| crystal | case | method | remark | result |
|---|---|---|---|---|
| bare (110) surface of NiAl | ordered monolayer of the carboxylic acid C5H10O2 (R-COOH → RCOO* + ½ H2, R = butyl), packing density 3.46 molecules/nm², 2 per supercell | r2SCAN+rVV10 on rev-vdW-DF2 geometries | this kind of calculation missed its lab check; such changes were mostly too negative | work function shift ΔΦ on coating -1.67 eV |
| pristine (111) facet of Ni | ordered monolayer of the carboxylic acid C9H18O2 (R-COOH → RCOO* + ½ H2, R = octyl), packing density 5.5 molecules/nm², 2 per supercell | optB88-vdW on rev-vdW-DF2 geometries | this kind of calculation missed its lab check; such changes were mostly too negative; noisy by about 0.05 eV | work function shift ΔΦ on coating -1.49 eV |
| bare rutile TiO2(110) | ordered monolayer of the alcohol C10H5F17O (R-OH → RO* + H*, R = 1H,1H,2H,2H-perfluorodecyl, H* on a surface anion), packing density 2.09 molecules/nm², 2 per supercell | BEEF-vdW on rev-vdW-DF2 geometries | this kind of calculation missed its lab check; sensitive to the slab's thickness; such changes were mostly too negative | work function shift ΔΦ on coating (vacuum-level step, excluding band bending) -0.67 eV |
| bare monoclinic ZrO2(001) | ordered monolayer of the alcohol C10H5F17O (R-OH → RO* + H*, R = 1H,1H,2H,2H-perfluorodecyl, H* on a surface anion), 2.48 molecules per nm², 2 per cell | optB88-vdW on rev-vdW-DF2 geometries | this kind of calculation missed its lab check; such changes were mostly too negative; the surface may rebuild to a lower form | work function shift ΔΦ on coating (vacuum-level step, excluding band bending) -0.47 eV |
| pristine (111) facet of Ir | ordered monolayer of the sulfonic acid C8H18O3S (R-SO3H → RSO3* + ½ H2, R = octyl), packing density 3.93 molecules/nm², 1 per supercell | r2SCAN+rVV10 on rev-vdW-DF2 geometries | this kind of calculation missed its lab check; such changes were mostly too negative | work function shift ΔΦ on coating -0.32 eV |
| bare Ag(111) | ordered monolayer of the alkyne C10H18 (R-C≡CH → RCC* + ½ H2, R = octyl), 5.56 molecules per nm², 2 per cell | rev-vdW-DF2 | this kind of calculation missed its lab check; such changes were mostly too negative | work function shift ΔΦ on coating -1.77 eV |
| unpassivated (001) face of β-Mo2N | ordered monolayer of the carboxylic acid C5H10O2 (R-COOH → RCOO* + ½ H2, R = butyl), packing density 3.69 molecules/nm², 2 per supercell | optB88-vdW on rev-vdW-DF2 geometries | this kind of calculation missed its lab check; r2SCAN+rVV10's magnetism here may be an artefact; such changes were mostly too negative; noisy by about 0.05 eV | work function shift ΔΦ on coating -1.00 eV |
| pristine (111) facet of Cu | ordered monolayer of the phosphonic acid C2H7O3P (R-PO(OH)2 → RPO3H* + ½ H2, R = ethyl), packing density 5.21 molecules/nm², 2 per supercell | optB88-vdW on rev-vdW-DF2 geometries | this kind of calculation missed its lab check; such changes were mostly too negative; noisy by about 0.05 eV | work function shift ΔΦ on coating -1.06 eV |
| bare α-Al2O3(0001) | ordered monolayer of the phosphonic acid C6H2F5O3P (R-PO(OH)2 → RPO3H* + H*, R = pentafluorophenyl, H* on a surface anion), 2.56 molecules per nm², 1 per cell | BEEF-vdW on rev-vdW-DF2 geometries | this kind of calculation missed its lab check; such changes were mostly too negative; protons moved, so the layer isn't quite the equation's product; includes a rearrangement of the surface | work function shift ΔΦ on coating (vacuum-level step, excluding band bending) 1.27 eV |
| Si(110):H (1 H per topmost Si) | ordered monolayer of the alkene C10H20 (Si-H* + R-CH=CH2 → Si-CH2CH2R*, R = octyl), packing density 3.19 molecules/nm², 2 per supercell | rev-vdW-DF2 | this kind of calculation missed its lab check; such changes were mostly too negative | work function shift ΔΦ on coating (vacuum-level step, excluding band bending) -0.54 eV |
| pristine (111) facet of Rh | ordered monolayer of the alkyne C8H6 (R-C≡CH → RCC* + ½ H2, R = phenyl), packing density 3.22 molecules/nm², 1 per supercell | r2SCAN+rVV10 on rev-vdW-DF2 geometries | this kind of calculation missed its lab check; such changes were mostly too negative | work function shift ΔΦ on coating -1.32 eV |
| pristine (111) facet of Pt | ordered monolayer of the phosphonic acid C11H25O3P (R-PO(OH)2 → RPO3H* + ½ H2, R = undecyl), packing density 4.28 molecules/nm², 2 per supercell | optB88-vdW on rev-vdW-DF2 geometries | this kind of calculation missed its lab check; such changes were mostly too negative; noisy by about 0.05 eV | work function shift ΔΦ on coating -1.83 eV |
| pristine (111) facet of Al | ordered monolayer of the thiol C12H26S (R-SH → RS* + ½ H2, R = dodecyl), packing density 4.84 molecules/nm², 1 per supercell | r2SCAN+rVV10 on rev-vdW-DF2 geometries | this kind of calculation missed its lab check; such changes were mostly too negative; a thicker slab binds a little more weakly | work function shift ΔΦ on coating -0.94 eV |
| bare Ru(0001) | ordered monolayer of the phosphonic acid C7H9O3P (R-PO(OH)2 → RPO3H* + ½ H2, R = benzyl), 4.54 molecules per nm², 2 per cell | optB88-vdW on rev-vdW-DF2 geometries | this kind of calculation missed its lab check; such changes were mostly too negative; noisy by about 0.05 eV | work function shift ΔΦ on coating -2.41 eV |
| hydroxylated rutile SnO2(110), with 4.7 terminal OH and 4.7 bridging OH per nm² | ordered monolayer of the silanetriol C12H28O3Si (O-H* + R-Si(OH)3 → O-Si(OH)2R* + H2O, R = dodecyl), 3.11 molecules per nm², 2 per cell | optB88-vdW on rev-vdW-DF2 geometries | this kind of calculation missed its lab check; sensitive to the slab's thickness; such changes were mostly too negative; the silanes aren't cross-linked | work function shift ΔΦ on coating (vacuum-level step, excluding band bending) 0.22 eV |
| bare wurtzite ZnO(10-10) | ordered monolayer of the alcohol C18H38O (R-OH → RO* + H*, R = octadecyl, H* on a surface anion), 4.47 molecules per nm², 3 per cell | optB88-vdW on rev-vdW-DF2 geometries | this kind of calculation missed its lab check; such changes were mostly too negative; protons moved, so the layer isn't quite the equation's product | work function shift ΔΦ on coating (vacuum-level step, excluding band bending) -0.98 eV |
| pristine tetragonal W2N (001), isostructural with β-Mo2N | ordered monolayer of the phosphonic acid C12H27O3P (R-PO(OH)2 → RPO3H* + ½ H2, R = dodecyl), packing density 3.64 molecules/nm², 2 per supercell | optB88-vdW on rev-vdW-DF2 geometries | this kind of calculation missed its lab check; such changes were mostly too negative; noisy by about 0.05 eV | work function shift ΔΦ on coating -1.93 eV |
| bare Re(0001) | ordered monolayer of the thiol C18H38S (R-SH → RS* + ½ H2, R = octadecyl), 5.08 molecules per nm², 1 per cell | BEEF-vdW on rev-vdW-DF2 geometries | this kind of calculation missed its lab check; such changes were mostly too negative | work function shift ΔΦ on coating -1.65 eV |
| bare (100) surface of ZrN | ordered monolayer of the amine C18H39N (R-NH2 → RNH2*, R = octadecyl), packing density 3.82 molecules/nm², 2 per supercell | BEEF-vdW on rev-vdW-DF2 geometries | this kind of calculation missed its lab check; such changes were mostly too negative; its size may be too small, as electrons can leak through the layer | work function shift ΔΦ on coating -0.79 eV |
| bare (100) surface of TiN | ordered monolayer of the amine C10H6F17N (R-NH2 → RNH2*, R = 1H,1H,2H,2H-perfluorodecyl), packing density 3.2 molecules/nm², 2 per supercell | r2SCAN+rVV10 on rev-vdW-DF2 geometries | this kind of calculation missed its lab check; such changes were mostly too negative | work function shift ΔΦ on coating -0.42 eV |
| pristine (111) facet of Au | ordered monolayer of the sulfonic acid C6H6O3S (R-SO3H → RSO3* + ½ H2, R = phenyl), packing density 3.43 molecules/nm², 1 per supercell | optB88-vdW on rev-vdW-DF2 geometries | this kind of calculation missed its lab check; such changes were mostly too negative; noisy by about 0.05 eV; without the herringbone reconstruction | work function shift ΔΦ on coating -1.42 eV |
| bare AlN(10-10) | ordered monolayer of the alcohol C12H26O (R-OH → RO* + H*, R = dodecyl, H* on a surface anion), 3.24 molecules per nm², 1 per cell | optB88-vdW on rev-vdW-DF2 geometries | this kind of calculation missed its lab check; such changes were mostly too negative | work function shift ΔΦ on coating (vacuum-level step, excluding band bending) -0.01 eV |
| clean hexagonal La2O3(0001) slab | ordered monolayer of the amine C10H6F17N (R-NH2 → RNH2*, R = 1H,1H,2H,2H-perfluorodecyl), packing density 2.49 molecules/nm², 1 per supercell | rev-vdW-DF2 | this kind of calculation missed its lab check; such changes were mostly too negative | work function shift ΔΦ on coating (vacuum-level step, excluding band bending) -0.59 eV |
| bare RuAl(110) | ordered monolayer of the alcohol C8H18O (R-OH → RO* + ½ H2, R = octyl), 5.32 molecules per nm², 2 per cell | BEEF-vdW on rev-vdW-DF2 geometries | this kind of calculation missed its lab check; r2SCAN+rVV10's magnetism here may be an artefact; such changes were mostly too negative | work function shift ΔΦ on coating -2.10 eV |